First-principles data

Within PET-OMat-S (machine-learned potential), orthorhombic V-Ni-Pd compound V8NiPd (Cmmm) (remark: doubtful: the cell and its end members may not have kept one structure) is found to have a ΔH_mix relative to V4Pd (I4/mmm) and V4Ni (I4/mmm) of 14.44 meV atom⁻¹.